Au2RbCs3P2 in Pm was studied in LDA, where its harmonic mean of the directional hole effective masses equals 0.882 m_0.